{"compound": "SiO₂", "system": "recoiling Si atom, alpha-quartz lattice, 180-atom simulation box at 0 K, single 29.7 eV recoil event along [-0.76 1 -0.24 0.7] from a site 4-fold coordinated by O, 9° off head-on with a bonded neighbor, O atom 1.6 Å along and 0.2 Å off the launch line", "method": "r2SCAN molecular dynamics", "final number of oxygen vacancies (V_O)": 1, "final number of silicon vacancies (V_Si)": 0.00, "number of displaced atoms remaining (interstitial, off-site or antisite)": 4, "N_repl (same-species replacements)": 0.00, "distance between the initial and final positions of the primary knock-on atom (PKA) [Å]": 0.6}